Calculated properties

DFT (PBEsol) gives ordered PbHf0.5Ti0.5O3 (space group Pmm2) (remark: doubtful) an effective mass of electrons of 1.04 m0.

DFT (r2SCAN) predicts that O6PbSc2Sn (space group R3) has an effective mass of electrons of 0.81 m0.

DFT (r2SCAN) predicts that O6ScSr2Ta (space group P4/mmm) (remark: doubtful) has an effective mass of electrons of 0.46 m0.

DFT (PBEsol) predicts that C2InNb (space group P6_3mc) (lattice parameters set to InVC2 values) has an effective mass of electrons of 0.36 m0.

DFT (PBEsol) predicts that Sn2ZrHfO6 (space group R3m) has an effective mass of electrons of 0.40 m0.

DFT (r2SCAN) gives lanthanum tantalate (space group P-4m2) an effective mass of electrons of 0.85 m0.

DFT (PBE) gives Cd5S3Se2 (space group Cm) (+3% biaxial strain in the (001) plane, other dimensions held) an effective mass of electrons of 0.08 m0.

r²SCAN+D3(BJ) gives ordered BeI1.25Br0.75 (space group P1) (0.5 GPa) an effective mass of electrons of 0.86 m0.

DFT (r2SCAN) gives O6Si2Zr (space group C222) (lattice parameters set to GeSi2O6 values) an effective mass of electrons of 0.74 m0.

DFT (PBE) predicts that S5Ta2 (space group Pmmn) has an effective mass of electrons of 1.06 m0.

DFT (PBE) gives a nanosheet of silicon tetrafluoride an effective mass of electrons of 0.63 m0.

DFT (PBEsol) predicts that ordered Cd0.5Hg0.5ZrS3 (space group R32) has an effective mass of electrons of 0.39 m0.

GLLB-SC predicts that As2GeK2 (space group Ibam) has an effective mass of electrons of 1.49 m0.

DFT (r2SCAN) gives SnSi3Ge4 (space group P-4m2) (+1.6% uniaxial strain along [001]) an effective mass of electrons of 0.29 m0.

DFT (PBE) gives HfO2 (space group Pca21) (+2% biaxial strain in the (001) plane) (remark: doubtful: the result may have an error that comes from the set-up or the analysis) an effective mass of electrons of 1.94 m0.

DFT (PBE) gives ramsdellite manganese dioxide (space group Pnma) ((001) plane strained biaxially by +3%, remaining dimensions unchanged) (remark: doubtful) an effective mass of electrons of 2.22 m0.

DFT (PBEsol) gives Ruddlesden–Popper La2Na2O10Ti3 an effective mass of electrons of 0.58 m0.

DFT (LDA) predicts that AlAs2B (space group Pmm2) (remark: doubtful: the gap is so narrow that the bands may be inverted) has an effective mass of electrons of 0.41 m0.

DFT (r2SCAN) predicts that Au3RbS2 (space group C2/m) ([010] axis strained uniaxially by -0.75%) has an effective mass of electrons of 0.38 m0.

DFT (PBE) gives ordered CuAl0.5Ga0.5O2 (space group P-3m1) an effective mass of electrons of 0.55 m0.

DFT (PBE) predicts that MgZn3O4 (space group Cm) has an effective mass of electrons of 0.20 m0.

BLYP gives C2SiTi (space group P6_3mc) an effective mass of electrons of 0.73 m0.

DFT (PBE) gives InN6Sc5 (space group P-3m1) an effective mass of electrons of 0.34 m0.

DFT (PBEsol) predicts that cesium strontium chloride (space group Cmcm) (under biaxial strain of +1.5% in the (100) plane) has an effective mass of electrons of 0.40 m0.